{"formula": "SiO2 on Si0.5Ge0.5(001) pseudomorphic to Si", "case": "Si dangling bond (backed by two Si and one Ge, a model of the Pb1 centre) near the interface, 1.0 Å into the Si0.5Ge0.5 from interface 1, total charge 0, reaction: Si• + HCl → Si-Cl + H", "xc": "LC-ωPBE + transition-state theory with a kT/h prefactor", "remark": "one path at one site in one model; a route with other bond changes is lower; not checked against measurements", "log10 of the forward rate constant (s⁻¹) from the ZPE-corrected barrier at 125 °C": -8.1, "log10 of the forward rate constant (s⁻¹) from the ZPE-corrected barrier at 400 °C": 0.7, "common logarithm of the zero-point-corrected back-reaction rate in s⁻¹ at 125 °C": 4.7, "common logarithm of the zero-point-corrected back-reaction rate in s⁻¹ at 400 °C": 8.3}
{"formula": "gas-phase silylation Mo(CH2CHCH2)Cp(CO)2 + SiH2Cl2 → Mo(SiHCl2)Cp(CO)2 + CH3CHCH2", "xc": "r2SCAN-D4//ωB97X-D3(BJ)", "remark": "not checked against measurements; an atom bridges the metal and another atom in the product", "ΔHr(T = 298 K) [kJ mol⁻¹]": 7.9}
{"formula": "2H-molybdenum diselenide", "sg": "P63/mmc", "case": "Be-for-Mo substitution (Be_Mo), under the most favourable growth conditions for the dopant, Δμ_Be = -1.88 eV and Δμ_Mo = -2.27 eV relative to the elemental phases", "xc": "r2SCAN+rVV10 with HSE06 band edges", "remark": "a lower state may be missing; an unsure finite-size correction; not checked against measurements", "defect formation energy of the -4 charge state for EF at the valence band edge [eV]": 8.46}
{"formula": "OsAl", "sg": "Pm-3m", "case": "Ag-for-Os substitution (Ag_Os)", "xc": "DFT (r2SCAN)", "remark": "not checked against measurements", "solution energy of Ag relative to bulk Ag and bulk Os [eV]": 0.54}
{"formula": "zinc-blende SiGe", "sg": "F-43m", "case": "Co on Si's site, an ordered alloy, charge 0, spin 1/2, about C3v symmetry, nucleus: Si with 4 Ge at 2.39 to 2.40 Å, 7.84 Å from the atom with the most spin, mean of 3 alike", "xc": "hybrid DFT (HSE06)", "remark": "may be spin-contaminated", "∫(ρ↑ − ρ↓) dV over the atom's Voronoi cell [electrons]": 0.002, "p contribution to the site's PAW-sphere spin magnetisation [electrons]": 0.001}
{"formula": "ZrSiO4 in the amorphous state", "case": "reaction Si-O + H2 → Si-H + H-O of one molecule with one Si-O bond, minimum encountered when sampling such bonds", "xc": "PBE0-D3(BJ) on r2SCAN+rVV10 geometries", "remark": "the same calculation in r2SCAN+rVV10 missed its lab check on reaction energies; a learned potential made the glass; the search is unsure in glasses with a metal", "reaction energy ΔE referenced to the isolated molecule and the bare glass, negative if favorable [eV]": 0.37}
{"formula": "O_i near the a-HfO2/a-In2O3 interface", "case": "in a-In2O3 5.0 Å from interface 2, nearest neighbours 2 In + 1 O when q = +2, 3 In when q = -2, EF set at the a-In2O3 valence-band edge, reference O2 molecules", "xc": "HISS", "remark": "one site in one model; includes a wider rearrangement of the stack; not converged with the cell's size; not checked against measurements", "ΔHf (q = -1) [eV]": 3.28, "ΔHf (q = -2) [eV]": 5.20}
{"formula": "alpha-Al2O3", "sg": "R-3c", "case": "C on O's site next to Y on Al's site, charge +1, spin 1/2, about C1 symmetry, nucleus: Al with 6 O at 1.84 to 1.97 Å, 2.88 Å from the atom with the most spin", "xc": "PBEsol on HSE06 geometries", "remark": "a lower, rearranged state exists; the isotropic part lacks core polarization", "²⁷Al isotropic hyperfine coupling constant [MHz]": 22.5, "²⁷Al dipolar hyperfine coupling b (A∥ = a_iso + 2b) [MHz]": 1.87}
{"formula": "wurtzite GaN", "sg": "P63mc", "case": "Al on Ga's site next to Mn on Ga's site, charge 0, spin 2, about Cs symmetry, nucleus: Ga with 4 N at 1.94 to 1.97 Å, 3.15 Å from the atom with the most spin, mean of 2 alike", "xc": "PBEsol on HSE06 geometries", "e²qQ/h for ⁶⁹Ga [MHz]": 5.27, "∫(ρ↑ − ρ↓) dV over the atom's Voronoi cell [electrons]": 0.007}
{"formula": "gallium phosphide", "case": "Cr-for-Ga substitution (Cr_Ga), charge -2, spin 5/2, about Td symmetry, nucleus: P with 3 Ga at 2.31 Å and 1 Cr at 2.40 Å, 2.4 Å from the atom with the most spin, mean of 4 alike", "xc": "hybrid DFT (HSE06)", "∫(ρ↑ − ρ↓) dV over the atom's Voronoi cell [electrons]": 0.038, "spin-up minus spin-down s occupation in the atom's PAW sphere [electrons]": -0.010, "p contribution to the site's PAW-sphere spin magnetisation [electrons]": -0.041, "d contribution to the site's PAW-sphere spin magnetisation [electrons]": 0.022}
{"formula": "monoclinic hafnium oxide", "case": "Sc–Li defect pair (Sc_Hf–Li_i), charge +1, spin 1/2, about C1 symmetry, nucleus: Hf with 7 O at 2.04 to 2.21 Å, 2.21 Å from the atom with the most spin", "xc": "r2SCAN on HSE06 geometries", "∫(ρ↑ − ρ↓) dV over the atom's Voronoi cell [electrons]": -0.013}
{"formula": "indium phosphide", "sg": "P63mc", "case": "wurtzite phase, under uniaxial tensile stress in the [2-1-10] direction", "xc": "RPBE", "tensile stress (true) at 30% extension [GPa]": 9.80, "tensile stress (true) at 31.2% extension [GPa]": 9.78}